Relaxed structures from a DFT study of a Si vacancy near the interface of Al2O3 on 4H-SiC(0001)

They can include metastable forms and reference structures, such as a clean host or a free molecule. Learned potentials proposed many of the starting structures, and made any amorphous part.

A periodic cell (Al50C75H4O81Si74, charge +1, net moment 1 μB), relaxed in HSE06:
284
Lattice="11.0974 0 0 -0.4268 11.0892 0 0.2194 0.2714 24.2736" pbc="T T T"
C 8.148 0.768 0.125
Si 3.823 9.097 0.061
C 5.58 9.632 0.101
C 2.521 10.506 0.053
C 7.288 3.721 0.227
C 4.263 4.44 0.24
C 6.445 6.635 0.192
C 0.405 8.168 0.228
C 0.023 0.065 0.31
C 5.159 1.507 0.317
C 10.297 3.047 0.251
C 8.645 8.883 0.27
C 2.198 2.331 0.391
C 1.252 5.193 0.408
C 9.431 5.945 0.444
C 3.39 7.399 0.551
Si 6.819 8.39 0.732
Si 6.452 0.227 0.784
Si 8.576 2.484 0.799
Si 4.739 6.175 0.811
Si 0.872 9.869 0.833
Si 3.475 1.018 0.925
Si 0.443 1.811 0.897
Si 5.589 3.251 0.864
Si 7.697 5.427 0.893
Si 1.651 6.967 0.898
Si 8.965 10.65 0.862
Si 2.616 4.034 1.042
Si 9.872 7.668 0.998
Si 10.669 4.701 1.08
C 6.462 0.272 2.722
C 8.582 2.482 2.74
C 6.66 8.347 2.722
C 3.495 0.94 2.797
C 0.491 1.754 2.796
C 5.585 3.28 2.775
C 7.712 5.437 2.795
C 4.794 6.394 2.776
C 1.695 6.905 2.815
C 0.985 9.853 2.753
C 8.989 10.593 2.77
C 2.639 4.006 2.886
C 10.695 4.697 2.911
C 9.808 7.671 2.861
C 5.144 7.937 2.934
C 4.129 8.9 3.043
Si 1.771 0.494 3.407
Si 9.846 1.25 3.399
Si 6.874 2.006 3.372
Si 3.917 2.72 3.43
Si 8.973 4.195 3.443
Si 6.005 5.034 3.412
Si 3.067 5.778 3.433
Si 8.053 7.174 3.401
Si 2.264 8.58 3.418
Si 10.311 9.388 3.405
Si 7.242 10.088 3.369
Si 4.396 10.77 3.398
Si 0.907 3.479 3.477
Si 0.005 6.437 3.485
C 1.759 0.511 5.306
C 9.852 1.258 5.303
C 6.866 2.002 5.288
C 3.898 2.725 5.321
C 8.986 4.213 5.335
C 6.003 5.007 5.318
C 3.056 5.744 5.333
C 8.088 7.184 5.311
C 2.213 8.63 5.328
C 10.303 9.4 5.304
C 7.261 10.099 5.287
C 4.336 10.83 5.311
C 0.907 3.481 5.352
C 0.026 6.44 5.361
Si 6.447 0.276 5.936
Si 3.462 0.996 5.938
Si 0.474 1.743 5.941
Si 8.568 2.486 5.942
Si 5.596 3.241 5.938
Si 2.623 3.974 5.949
Si 9.84 7.687 5.943
Si 0.914 9.883 5.945
Si 9.003 10.618 5.924
Si 10.704 4.705 5.963
Si 7.717 5.452 5.954
Si 4.737 6.194 6.02
Si 1.741 6.93 5.975
Si 6.87 8.415 6.01
Si 3.883 9.147 6.005
C 6.441 0.268 7.822
C 3.465 1.013 7.821
C 0.478 1.747 7.825
C 8.567 2.491 7.83
C 5.608 3.247 7.823
C 2.618 3.979 7.833
C 10.712 4.708 7.842
C 7.729 5.466 7.831
C 9.851 7.685 7.819
C 0.909 9.877 7.828
C 8.998 10.629 7.811
C 4.746 6.21 7.872
C 1.754 6.924 7.854
C 6.855 8.411 7.862
C 3.89 9.145 7.869
Si 5.174 1.516 8.447
Si 10.719 11.107 8.445
Si 8.138 0.765 8.463
Si 2.189 2.249 8.457
Si 10.28 2.973 8.451
Si 7.313 3.752 8.478
Si 4.323 4.462 8.471
Si 1.325 5.195 8.479
Si 9.438 5.962 8.465
Si 6.463 6.68 8.51
Si 3.45 7.427 8.509
Si 0.467 8.153 8.471
Si 8.581 8.913 8.471
Si 5.59 9.649 8.516
Si 2.6 10.395 8.483
C 5.177 1.532 10.316
C 10.27 2.963 10.328
C 9.458 5.984 10.33
C 8.572 8.921 10.343
C 10.727 11.095 10.324
C 8.115 0.76 10.359
C 2.197 2.26 10.363
C 7.324 3.781 10.386
C 4.329 4.468 10.356
C 1.328 5.184 10.379
C 6.466 6.684 10.382
C 3.454 7.428 10.395
C 0.483 8.144 10.36
C 5.58 9.633 10.412
C 2.608 10.407 10.382
Si 0.474 1.74 10.912
Si 8.555 2.485 10.919
Si 5.627 3.247 10.941
Si 9.002 10.642 10.932
Si 6.4 0.277 11.015
Si 3.486 1.053 10.98
Si 2.623 3.981 10.964
Si 10.687 4.704 10.954
Si 4.761 6.197 10.979
Si 1.747 6.898 10.992
Si 9.861 7.703 10.98
Si 6.879 8.404 11.037
Si 3.867 9.155 11.008
Si 0.903 9.864 10.969
Si 7.793 5.523 11.063
H 0.508 1.689 12.385
O 10.578 4.647 12.533
H 4.73 6.165 12.468
O 6.167 0.323 12.64
O 8.434 2.438 12.575
O 5.623 3.182 12.609
O 2.779 4.001 12.637
O 9.774 7.885 12.627
O 6.934 8.275 12.632
O 0.892 9.671 12.613
O 9.108 10.733 12.563
O 3.624 1.157 12.651
O 8.018 5.698 12.685
O 1.842 6.858 12.651
O 3.719 9.266 12.664
Al 4.237 10.872 13.541
Al 4.034 2.914 13.569
Al 8.147 7.419 13.585
Al 9.366 4.094 13.679
Al 2.063 8.491 13.687
Al 10.211 9.434 13.699
Al 9.584 1.032 13.785
Al 6.921 2.366 13.776
Al 2.562 5.427 13.935
O 10.343 2.608 14.136
O 10.489 11.106 14.464
O 7.969 1.03 14.614
O 5.124 1.928 14.638
O 7.75 3.775 14.604
O 8.769 8.881 14.63
O 3.956 4.418 14.707
O 2.88 7.096 14.739
O 2.761 10.177 14.695
O 0.548 8.812 14.803
O 2.023 1.647 14.93
Al 1.1 11.021 14.94
O 1.281 4.55 14.955
Al 0.717 2.793 15.069
O 9.779 5.217 15.062
O 5.136 10.541 15.239
O 7.657 6.828 15.261
Al 7.957 5.143 15.746
Al 6.715 11.219 15.829
Al 0.158 5.504 15.964
Al 8.213 8.404 16.239
Al 3.847 9.616 16.162
Al 4.749 1.333 16.264
Al 4.451 4.393 16.396
Al 2.875 7.166 16.498
O 10.956 2.387 16.635
O 1 6.903 16.639
Al 0.433 8.645 16.619
O 0.638 10.64 16.698
O 6.223 4.37 16.766
O 4.568 7.986 16.766
O 6.396 1.405 16.906
O 7.463 10.042 16.881
O 3.988 2.773 17.038
O 2.361 8.88 16.989
O 9.779 8.492 17.188
O 8.884 5.098 17.334
O 3.252 5.532 17.261
O 3.581 11.065 17.268
Al 0.248 0.946 17.552
O 0.333 4.708 17.597
Al 6.845 2.95 17.728
Al 10.016 3.583 17.726
O 7.342 7.502 17.721
O 8.533 2.619 18.023
Al 1.907 10.437 18.07
Al 5.65 7.806 18.162
O 1.829 1.154 18.373
Al 1.854 5.161 18.37
Al 8.684 6.52 18.376
Al 3.228 2.214 18.516
O 9.726 11.22 18.583
O 0.668 9.086 18.731
Al 7.193 10.283 18.676
O 5.563 9.538 18.752
Al 9.945 9.11 19.012
O 10.576 2.672 19.231
O 2.328 3.602 19.192
O 4.623 1.465 19.354
Al 9.135 1.464 19.371
O 6.233 3.498 19.393
O 5.383 6.435 19.417
O 9.88 7.261 19.447
Al 4.398 10.765 19.358
O 7.432 0.779 19.467
O 8.249 9.295 19.64
O 1.618 6.319 19.72
O 2.689 10.404 19.687
O 8.164 5.56 19.777
Al 6.511 5.147 19.94
Al 1.652 8.123 19.876
Al 0.949 2.887 20.093
O 3.414 8.177 20.164
Al 5.808 2.153 20.531
Al 9.423 6.291 20.947
Al 4.397 6.975 20.863
O 10.273 9.71 21.031
O 1.421 1.459 21.057
O 4.724 10.69 21.126
O 9.567 1.185 21.2
O 0.659 4.17 21.241
Al 3.026 9.751 21.412
Al 11.096 0.33 21.521
Al 1.459 5.786 21.504
O 1.477 8.823 21.525
Al 8.539 9.181 21.45
O 4.344 2.725 21.594
O 3.391 5.645 21.66
O 8.28 7.395 21.736
O 5.729 7.848 21.682
O 7.138 2.328 21.813
O 6.437 5.136 21.774
O 10.995 6.814 21.767
O 7.274 10.329 21.95
O 9.223 4.671 22.035
Al 2.903 1.635 22.078
Al 5.635 9.635 22.279
Al 8.199 0.915 22.364
Al 7.63 3.947 22.528
Al 6.833 6.797 22.521
Al 0.02 8.519 22.536
Al 3.924 4.202 22.655
O 3.914 8.995 22.726
Al 10.801 4.185 22.767
O 2.63 11.15 22.845
O 0.311 0.324 23.171
O 2.581 2.928 23.225
O 9.354 9.115 23.157
O 1.19 5.248 23.274
H 5.369 1.794 23.497
H 9.715 6.264 23.631

A periodic cell (Al50C75H4O81Si74), relaxed in HSE06:
284
Lattice="11.0974 0 0 -0.4268 11.0892 0 0.2194 0.2714 24.2736" pbc="T T T"
C 5.574 9.651 0.049
C 2.499 10.504 0.036
C 8.147 0.784 0.141
C 4.255 4.459 0.249
C 6.43 6.655 0.18
C 0.401 8.179 0.22
C 0.008 0.089 0.327
C 5.15 1.524 0.318
C 10.287 3.064 0.279
C 7.278 3.735 0.253
C 3.375 7.409 0.338
C 8.639 8.888 0.278
C 2.186 2.345 0.407
C 1.246 5.214 0.425
C 9.421 5.958 0.455
Si 6.802 8.406 0.718
Si 6.439 0.233 0.771
Si 8.567 2.5 0.817
Si 4.677 6.25 0.759
Si 1.719 7.001 0.846
Si 0.856 9.874 0.83
Si 3.467 1.026 0.915
Si 0.432 1.83 0.919
Si 5.574 3.274 0.87
Si 7.677 5.452 0.892
Si 8.955 10.659 0.874
Si 2.612 4.055 1.048
Si 9.873 7.68 1.003
Si 10.667 4.725 1.094
C 6.454 0.282 2.719
C 6.66 8.363 2.713
C 3.487 0.947 2.792
C 0.483 1.768 2.814
C 8.574 2.495 2.755
C 5.575 3.294 2.783
C 7.704 5.454 2.799
C 4.788 6.422 2.779
C 1.692 6.918 2.8
C 0.974 9.865 2.751
C 8.98 10.603 2.781
C 2.634 4.022 2.894
C 10.687 4.712 2.925
C 9.808 7.682 2.867
C 5.139 7.942 2.946
C 4.13 8.909 3.058
Si 1.765 0.503 3.405
Si 9.838 1.261 3.406
Si 6.863 2.017 3.371
Si 3.908 2.733 3.427
Si 8.964 4.212 3.446
Si 5.99 5.059 3.403
Si 3.063 5.804 3.423
Si 8.047 7.191 3.396
Si 2.267 8.584 3.398
Si 10.306 9.397 3.406
Si 7.232 10.094 3.366
Si 4.39 10.773 3.393
Si 0.903 3.496 3.482
Si 0.013 6.454 3.48
C 1.754 0.519 5.307
C 9.844 1.267 5.311
C 6.858 2.011 5.292
C 3.89 2.734 5.323
C 8.979 4.225 5.341
C 5.995 5.017 5.319
C 3.051 5.756 5.335
C 8.081 7.195 5.315
C 2.207 8.64 5.325
C 10.297 9.409 5.308
C 7.252 10.108 5.29
C 4.33 10.842 5.312
C 0.902 3.492 5.359
C 0.021 6.451 5.364
Si 6.44 0.285 5.936
Si 3.457 1.004 5.936
Si 0.468 1.752 5.939
Si 8.559 2.497 5.942
Si 5.589 3.253 5.935
Si 2.618 3.987 5.948
Si 9.834 7.695 5.942
Si 0.91 9.889 5.942
Si 8.995 10.625 5.924
Si 10.698 4.718 5.963
Si 7.708 5.463 5.954
Si 4.731 6.204 6.019
Si 1.736 6.941 5.972
Si 6.859 8.422 6.011
Si 3.88 9.154 5.996
C 6.437 0.276 7.826
C 3.459 1.02 7.821
C 0.473 1.754 7.824
C 8.56 2.499 7.834
C 5.601 3.255 7.825
C 2.614 3.988 7.836
C 10.707 4.717 7.845
C 7.722 5.473 7.836
C 9.846 7.691 7.823
C 0.904 9.883 7.827
C 8.993 10.635 7.814
C 4.74 6.216 7.877
C 1.751 6.932 7.857
C 6.85 8.42 7.869
C 3.888 9.152 7.867
Si 5.169 1.524 8.445
Si 10.276 2.981 8.448
Si 10.715 11.113 8.443
Si 8.135 0.771 8.462
Si 2.183 2.257 8.453
Si 7.303 3.759 8.482
Si 4.318 4.469 8.475
Si 1.32 5.204 8.482
Si 9.432 5.967 8.467
Si 6.457 6.688 8.514
Si 3.447 7.436 8.511
Si 0.463 8.159 8.47
Si 8.576 8.919 8.474
Si 5.586 9.657 8.521
Si 2.596 10.398 8.477
C 5.171 1.536 10.315
C 10.267 2.968 10.324
C 9.452 5.985 10.334
C 8.571 8.924 10.348
C 10.724 11.099 10.325
C 8.117 0.764 10.36
C 2.192 2.266 10.356
C 7.313 3.783 10.397
C 4.325 4.472 10.366
C 1.323 5.189 10.387
C 6.461 6.691 10.388
C 3.454 7.438 10.4
C 0.481 8.147 10.361
C 5.581 9.645 10.426
C 2.604 10.407 10.374
Si 0.471 1.745 10.908
Si 8.555 2.49 10.914
Si 9.004 10.644 10.937
Si 6.402 0.292 11.016
Si 3.478 1.051 10.963
Si 5.615 3.245 10.961
Si 2.618 3.983 10.967
Si 10.68 4.705 10.959
Si 4.757 6.203 10.983
Si 1.748 6.904 10.996
Si 9.86 7.704 10.98
Si 6.879 8.408 11.048
Si 3.867 9.167 11.02
Si 0.903 9.867 10.968
Si 7.786 5.527 11.068
H 0.505 1.698 12.381
O 10.555 4.627 12.536
H 4.726 6.169 12.473
O 6.195 0.384 12.649
O 3.602 1.147 12.625
O 8.44 2.439 12.57
O 5.599 3.148 12.633
O 2.771 3.991 12.641
O 9.779 7.872 12.627
O 6.943 8.275 12.642
O 0.901 9.675 12.61
O 9.117 10.723 12.57
O 8.003 5.697 12.689
O 1.858 6.863 12.654
O 3.727 9.289 12.674
Al 3.978 2.852 13.583
Al 8.145 7.401 13.597
Al 4.258 10.936 13.589
Al 6.93 2.302 13.733
Al 9.347 4.053 13.679
Al 2.1 8.49 13.68
Al 10.232 9.402 13.702
Al 9.6 0.994 13.81
Al 2.587 5.412 13.943
O 10.34 2.579 14.147
O 10.509 11.074 14.476
O 7.976 0.996 14.616
O 5.025 1.765 14.615
O 7.724 3.737 14.595
O 8.79 8.844 14.641
O 3.963 4.368 14.716
O 2.915 7.076 14.746
O 2.781 10.188 14.705
O 0.574 8.773 14.779
O 2.038 1.659 14.867
O 1.283 4.548 14.935
Al 1.132 11.026 14.927
Al 0.725 2.791 15.058
O 9.77 5.166 15.067
O 5.185 10.446 15.226
O 7.662 6.796 15.277
Al 7.94 5.097 15.757
Al 6.716 11.184 15.836
Al 0.156 5.499 15.942
Al 3.885 9.573 16.157
Al 4.722 1.302 16.299
Al 8.225 8.375 16.259
Al 4.45 4.358 16.412
Al 2.906 7.14 16.515
O 11.019 2.348 16.634
O 1.014 6.885 16.635
Al 0.472 8.637 16.584
O 0.701 10.616 16.683
O 6.211 4.299 16.804
O 4.596 7.959 16.787
O 6.378 1.377 16.884
O 7.478 10.008 16.881
O 3.929 2.743 17.01
O 2.38 8.85 16.971
O 9.825 8.508 17.174
O 8.867 5.081 17.337
O 3.248 5.496 17.265
O 3.612 11.002 17.282
Al 0.309 0.904 17.547
O 0.323 4.686 17.551
Al 10.02 3.559 17.691
Al 6.843 2.872 17.793
O 7.338 7.51 17.758
O 8.559 2.579 17.947
Al 1.979 10.39 18.099
Al 5.61 7.778 18.24
O 1.878 1.075 18.399
Al 1.828 5.13 18.354
Al 8.643 6.472 18.406
Al 3.207 2.217 18.519
O 9.803 11.193 18.584
Al 7.241 10.224 18.673
O 0.732 9.082 18.762
O 5.595 9.526 18.858
Al 9.993 9.068 18.981
O 10.572 2.678 19.207
O 2.281 3.578 19.181
Al 9.168 1.433 19.321
O 4.604 1.501 19.294
O 7.513 0.737 19.356
O 5.459 6.349 19.43
O 9.868 7.231 19.434
Al 4.497 10.833 19.441
O 6.277 3.386 19.469
O 1.503 6.224 19.721
O 3.454 7.932 19.728
O 8.334 9.296 19.654
O 8.176 5.491 19.799
Al 1.716 7.996 19.789
O 2.809 10.377 19.816
Al 6.526 5.046 19.985
Al 0.908 2.9 20.112
Al 5.769 1.991 20.655
Al 4.392 6.973 20.788
O 1.405 1.46 21.045
Al 9.395 6.263 20.96
O 10.36 9.696 21.099
O 5.06 11.224 21.127
O 9.576 1.204 21.163
O 0.643 4.147 21.283
Al 11.074 0.349 21.538
Al 1.437 5.778 21.525
O 1.537 8.612 21.487
Al 8.59 9.167 21.462
Al 2.71 9.903 21.53
O 4.3 2.756 21.609
O 3.369 5.659 21.624
O 5.679 7.904 21.638
O 8.247 7.395 21.708
O 6.42 5.141 21.806
O 10.944 6.774 21.788
O 7.166 2.343 21.862
O 7.377 10.355 21.942
Al 2.857 1.727 22.079
O 9.209 4.669 22.066
Al 5.693 9.831 22.215
Al 8.243 0.955 22.377
Al 6.774 6.848 22.5
Al 0.009 8.454 22.538
O 3.988 9.323 22.483
Al 7.616 3.961 22.563
Al 3.918 4.256 22.662
Al 10.784 4.199 22.802
O 2.455 11.21 22.822
O 0.207 0.428 23.192
O 2.539 2.976 23.246
O 9.359 9.073 23.171
O 1.177 5.264 23.289
H 5.364 1.815 23.498
H 9.705 6.275 23.642
Si 4.029 9.341 24.197

A periodic cell (Al50C75H4O81Si74), relaxed in HSE06:
284
Lattice="11.0974 0 0 -0.4268 11.0892 0 0.2194 0.2714 24.2736" pbc="T T T"
Si 3.844 9.088 0.045
C 2.501 10.478 0.047
C 5.596 9.652 0.1
C 8.157 0.78 0.151
C 7.272 3.729 0.243
C 4.242 4.391 0.187
C 6.423 6.651 0.208
C 0.01 0.056 0.327
C 5.149 1.493 0.309
C 10.287 3.054 0.268
C 0.404 8.146 0.268
C 8.619 8.869 0.347
C 2.179 2.315 0.374
C 1.248 5.195 0.427
Si 4.656 6.172 0.433
C 9.402 5.948 0.475
C 3.42 7.381 0.464
Si 6.456 0.236 0.801
Si 8.569 2.497 0.821
Si 6.752 8.41 0.844
Si 3.458 1.005 0.907
Si 0.427 1.807 0.907
Si 5.577 3.232 0.856
Si 7.658 5.436 0.919
Si 1.716 6.968 0.906
Si 0.864 9.855 0.856
Si 8.96 10.651 0.895
Si 2.595 4.016 1.031
Si 9.868 7.664 1.046
Si 10.659 4.713 1.095
C 6.476 0.292 2.729
C 3.462 0.957 2.775
C 0.476 1.76 2.8
C 8.573 2.512 2.752
C 5.557 3.229 2.76
C 7.6 5.485 2.809
C 1.797 6.906 2.826
C 0.984 9.853 2.769
C 9.011 10.625 2.791
C 2.603 3.96 2.87
C 10.675 4.72 2.923
C 9.825 7.672 2.895
C 6.662 8.44 2.879
C 4.119 9.023 3.063
Si 1.756 0.498 3.416
Si 9.848 1.279 3.415
Si 6.871 2.013 3.381
Si 3.886 2.698 3.426
Si 5.87 4.959 3.432
Si 10.318 9.4 3.431
Si 7.294 10.167 3.423
Si 4.378 10.846 3.372
Si 0.879 3.476 3.482
Si 8.931 4.233 3.456
Si 3.116 5.664 3.459
Si 0.056 6.448 3.503
Si 8.051 7.204 3.466
Si 2.294 8.617 3.475
C 5.259 8.373 3.616
C 5.201 7.974 5.13
C 1.754 0.527 5.311
C 9.862 1.29 5.314
C 6.869 2.016 5.29
C 3.887 2.744 5.316
C 8.984 4.233 5.339
C 6 4.972 5.315
C 3.046 5.72 5.338
C 8.147 7.19 5.342
C 10.297 9.421 5.322
C 7.309 10.163 5.312
C 4.319 10.906 5.289
C 0.902 3.491 5.354
C 0.05 6.448 5.371
C 2.17 8.656 5.36
Si 6.444 0.294 5.933
Si 3.463 1.021 5.933
Si 0.477 1.761 5.947
Si 8.567 2.506 5.944
Si 5.594 3.243 5.934
Si 2.617 3.984 5.95
Si 7.713 5.468 5.949
Si 4.756 6.235 5.897
Si 9.863 7.692 5.948
Si 6.884 8.437 5.929
Si 3.89 9.175 5.906
Si 9.013 10.654 5.938
Si 10.707 4.721 5.964
Si 1.756 6.941 5.975
Si 0.904 9.895 5.954
C 6.444 0.29 7.821
C 3.465 1.032 7.819
C 0.483 1.764 7.833
C 8.57 2.508 7.833
C 5.608 3.26 7.819
C 2.619 3.991 7.834
C 10.716 4.722 7.844
C 7.731 5.478 7.826
C 4.756 6.243 7.801
C 9.864 7.699 7.825
C 6.863 8.433 7.817
C 3.9 9.167 7.815
C 0.91 9.896 7.837
C 9.01 10.652 7.824
C 1.762 6.935 7.855
Si 5.174 1.532 8.442
Si 4.332 4.5 8.435
Si 8.141 0.78 8.461
Si 2.196 2.264 8.458
Si 10.284 2.989 8.451
Si 7.312 3.769 8.47
Si 1.331 5.211 8.476
Si 9.44 5.977 8.459
Si 6.461 6.708 8.468
Si 3.469 7.451 8.464
Si 0.478 8.168 8.469
Si 8.578 8.927 8.453
Si 5.594 9.658 8.479
Si 2.616 10.403 8.461
Si 10.727 11.123 8.454
C 5.181 1.547 10.314
C 10.275 2.976 10.33
C 4.337 4.49 10.334
C 9.462 5.995 10.328
C 8.577 8.934 10.333
C 10.735 11.111 10.334
C 8.121 0.775 10.363
C 2.205 2.274 10.366
C 7.328 3.795 10.383
C 1.332 5.196 10.382
C 6.471 6.703 10.353
C 3.464 7.444 10.366
C 0.491 8.157 10.362
C 5.587 9.648 10.392
C 2.617 10.418 10.37
Si 0.482 1.756 10.914
Si 8.559 2.5 10.916
Si 5.63 3.264 10.928
Si 9.008 10.652 10.928
Si 6.404 0.288 11.004
Si 3.493 1.062 10.972
Si 2.636 3.997 10.951
Si 10.69 4.716 10.955
Si 7.791 5.542 11.047
Si 4.77 6.218 10.952
Si 1.762 6.913 10.977
Si 9.866 7.716 10.969
Si 6.883 8.417 11.02
Si 3.878 9.166 10.986
Si 0.914 9.877 10.965
H 0.517 1.708 12.388
H 4.739 6.187 12.443
O 10.569 4.646 12.535
O 6.177 0.335 12.635
O 3.632 1.158 12.648
O 8.44 2.458 12.579
O 5.63 3.188 12.601
O 2.802 4.011 12.628
O 1.869 6.869 12.642
O 9.776 7.89 12.62
O 6.938 8.286 12.618
O 3.73 9.271 12.649
O 0.904 9.685 12.613
O 9.115 10.732 12.565
O 8.001 5.714 12.673
Al 4.246 10.871 13.53
Al 4.052 2.917 13.555
Al 8.14 7.415 13.572
Al 9.363 4.062 13.669
Al 2.085 8.493 13.671
Al 10.21 9.426 13.687
Al 9.588 1.012 13.797
Al 6.919 2.356 13.77
Al 2.583 5.424 13.926
O 10.347 2.589 14.144
O 10.481 11.084 14.486
O 7.969 1.02 14.617
O 5.127 1.918 14.634
O 7.743 3.769 14.606
O 8.773 8.868 14.63
O 3.974 4.417 14.705
O 2.893 7.089 14.744
O 2.767 10.147 14.693
O 0.558 8.808 14.788
O 2.021 1.609 14.928
O 1.296 4.531 14.941
Al 1.101 10.984 14.938
Al 0.729 2.769 15.066
O 9.786 5.184 15.059
O 5.133 10.53 15.235
O 7.671 6.814 15.265
Al 7.984 5.128 15.745
Al 6.707 11.213 15.834
Al 0.169 5.485 15.944
Al 8.223 8.392 16.24
Al 3.846 9.598 16.163
Al 4.735 1.315 16.26
Al 4.451 4.366 16.4
Al 2.879 7.147 16.505
O 10.981 2.353 16.636
O 0.993 6.893 16.624
Al 0.445 8.639 16.594
O 0.666 10.601 16.71
O 6.202 4.324 16.828
O 4.578 7.978 16.788
O 6.379 1.384 16.909
O 7.445 10.017 16.881
O 3.93 2.751 16.995
O 2.363 8.849 17.011
O 9.8 8.507 17.192
O 8.896 5.096 17.335
O 3.247 5.513 17.267
O 3.575 11.032 17.268
Al 0.278 0.909 17.549
O 0.34 4.682 17.567
Al 10.021 3.562 17.705
O 7.348 7.499 17.731
Al 6.825 2.899 17.802
O 8.541 2.605 17.997
Al 1.947 10.403 18.12
Al 5.655 7.791 18.187
O 1.845 1.104 18.395
Al 1.849 5.115 18.362
Al 8.677 6.501 18.389
Al 3.22 2.202 18.499
O 9.761 11.192 18.591
Al 7.205 10.249 18.677
O 0.699 9.097 18.801
O 5.561 9.519 18.835
Al 9.955 9.116 19.011
O 10.579 2.667 19.215
O 2.308 3.57 19.192
O 4.638 1.499 19.27
O 7.482 0.753 19.407
Al 9.153 1.45 19.352
O 5.379 6.42 19.436
O 9.894 7.241 19.444
Al 4.464 10.828 19.421
O 6.26 3.421 19.482
O 8.265 9.274 19.645
O 1.572 6.239 19.727
O 8.144 5.547 19.78
O 2.772 10.447 19.798
Al 1.567 8.011 19.91
Al 6.494 5.094 19.965
Al 0.933 2.862 20.105
O 3.328 8.134 20.196
Al 5.796 1.961 20.628
Al 9.409 6.262 20.947
Al 4.395 6.985 20.877
O 1.395 1.426 21.051
O 10.264 9.7 21.071
O 5.009 11.135 21.132
O 9.579 1.21 21.186
O 0.652 4.129 21.269
Al 11.076 0.322 21.536
Al 1.456 5.739 21.528
Al 8.553 9.17 21.465
Al 2.841 9.708 21.455
O 4.304 2.676 21.591
O 3.384 5.612 21.642
O 1.403 8.722 21.567
O 8.281 7.39 21.716
O 5.722 7.901 21.674
O 6.433 5.164 21.799
O 10.971 6.764 21.779
O 7.162 2.329 21.862
O 9.211 4.664 22.044
O 7.356 10.36 21.966
Al 2.875 1.606 22.067
Al 5.684 9.803 22.272
Al 8.247 0.95 22.396
Al 7.613 3.955 22.545
Al 6.828 6.846 22.51
Al 3.885 4.146 22.619
Al -0.037 8.45 22.612
O 4.003 9.225 22.622
Al 10.784 4.181 22.787
O 2.518 11.117 22.829
O 0.225 0.322 23.189
O 2.527 2.902 23.203
O 9.312 9.039 23.217
O 1.185 5.245 23.289
H 5.372 1.767 23.489
H 9.669 6.27 23.66
